Formula & Symmetry & Functional & Volume [Å³ per atom] \\
\hline
trigonal Y2ZrRh3 & P-3m1, trigonal & PET-OMat-S (machine-learned potential) & 19.4 \\